Compound	Space group	Functional	Result
tetragonal KFeO2 (potassium monoferrite)	#122	r2SCAN+U	ferromagnetic stabilization energy at fixed geometry -324.4 meV per magnetic atom; Δ(E_AFM − EFM) per +1% volumetric strain 1.70 meV per magnetic atom; relative volume difference between parallel and antiparallel spin alignments (parallel minus antiparallel) 0.78 %; local moment size ratio mFM/m_AFM 1.03
rhombohedral NiMnO2	#166	r2SCAN+U	ferromagnetic stabilization energy at fixed geometry -97.3 meV per magnetic atom; Δ(E_AFM − EFM) per +1% volumetric strain 3.53 meV per magnetic atom; relative volume difference between parallel and antiparallel spin alignments (parallel minus antiparallel) 1.46 %; local moment size ratio mFM/m_AFM 1.02; fraction of the energy advantage of antiparallel over parallel spins lost on a 1% increase in volume 3.6 %; E_↑↑ − E_↑↓ with the same cell and atomic positions for both spin configurations 97 meV per magnetic atom
rhombohedral Ag2AlCrO4	#166	DFT (r2SCAN)	ferromagnetic stabilization energy at fixed geometry -43.2 meV per magnetic atom; Δ(E_AFM − EFM) per +1% volumetric strain 5.81 meV per magnetic atom; relative volume difference between parallel and antiparallel spin alignments (parallel minus antiparallel) 0.60 %; local moment size ratio mFM/m_AFM 1.02; fraction of the energy advantage of antiparallel over parallel spins lost on a 1% increase in volume 13.5 %; E_↑↑ − E_↑↓ with the same cell and atomic positions for both spin configurations 43 meV per magnetic atom
cubic FeCoBe4	#216	DFT (r2SCAN)	ferromagnetic stabilization energy at fixed geometry 88.3 meV per magnetic atom; Δ(E_AFM − EFM) per +1% volumetric strain 0.93 meV per magnetic atom; relative volume difference between parallel and antiparallel spin alignments (parallel minus antiparallel) 0.36 %; local moment size ratio mFM/m_AFM 1.10
rhombohedral La2CuRhO6	#148	r2SCAN+rVV10	ferromagnetic stabilization energy at fixed geometry 27.7 meV per magnetic atom; Δ(E_AFM − EFM) per +1% volumetric strain 0.35 meV per magnetic atom; relative volume difference between parallel and antiparallel spin alignments (parallel minus antiparallel) 0.05 %; local moment size ratio mFM/m_AFM 1.21
Fe3Sb	P63/mmc	DFT (r2SCAN)	ferromagnetic stabilization energy at fixed geometry 51.8 meV per magnetic atom; Δ(E_AFM − EFM) per +1% volumetric strain -1.32 meV per magnetic atom; relative volume difference between parallel and antiparallel spin alignments (parallel minus antiparallel) -0.96 %; local moment size ratio mFM/m_AFM 1.00
cubic MnNiCuAl	#216	DFT (r2SCAN)	ferromagnetic stabilization energy at fixed geometry 75.5 meV per magnetic atom; Δ(E_AFM − EFM) per +1% volumetric strain -0.56 meV per magnetic atom; relative volume difference between parallel and antiparallel spin alignments (parallel minus antiparallel) -0.12 %; local moment size ratio mFM/m_AFM 1.01
rhombohedral FeCr3S6	#146	DFT (r2SCAN)	ferromagnetic stabilization energy at fixed geometry -178.7 meV per magnetic atom; Δ(E_AFM − EFM) per +1% volumetric strain 7.88 meV per magnetic atom; local moment size ratio mFM/m_AFM 1.04
cubic ScMnBe4	#216	DFT (r2SCAN)	ferromagnetic stabilization energy at fixed geometry 79.8 meV per magnetic atom; Δ(E_AFM − EFM) per +1% volumetric strain -6.15 meV per magnetic atom; relative volume difference between parallel and antiparallel spin alignments (parallel minus antiparallel) -1.42 %; local moment size ratio mFM/m_AFM 1.02
PdBr2	R-3m	r2SCAN+rVV10	ferromagnetic stabilization energy at fixed geometry -31.9 meV per magnetic atom; Δ(E_AFM − EFM) per +1% volumetric strain 3.05 meV per magnetic atom; relative volume difference between parallel and antiparallel spin alignments (parallel minus antiparallel) 2.15 %; local moment size ratio mFM/m_AFM 1.03; fraction of the energy advantage of antiparallel over parallel spins lost on a 1% increase in volume 9.6 %; E_↑↑ − E_↑↓ with the same cell and atomic positions for both spin configurations 32 meV per magnetic atom
VWCl6	R-3	r2SCAN+U	ferromagnetic stabilization energy at fixed geometry 11.3 meV per magnetic atom; Δ(E_AFM − EFM) per +1% volumetric strain -0.24 meV per magnetic atom; relative volume difference between parallel and antiparallel spin alignments (parallel minus antiparallel) -0.13 %; local moment size ratio mFM/m_AFM 1.01
orthorhombic Cr2S3 (chromic sulfide)	#60	DFT (r2SCAN)	ferromagnetic stabilization energy at fixed geometry 34.1 meV per magnetic atom; Δ(E_AFM − EFM) per +1% volumetric strain 0.44 meV per magnetic atom; relative volume difference between parallel and antiparallel spin alignments (parallel minus antiparallel) 0.16 %; local moment size ratio mFM/m_AFM 1.02